Calculated properties

Q: What does DFT-r2SCAN give for Ta₂Se [P4/nmm, #129]?
A: The calculated density is 12.50 g/cm³, the energy relative to competing phases is 6 meV atom⁻¹, the cohesive energy of the solid is 6.67 eV per atom and the Fermi-level density of states is 0.68 per eV per atom.

Task: estimate the r2SCAN+rVV10 result for a (120) slab of GaNb₃ [P4₂/n, #86].
Answer: surface energy γ 2.48 J m-2